1. ZrCo3B2 [P6/mmm], on the lattice of GdCo3B2: DFT (PBEsol) magnetic moment 0.00 μB/atom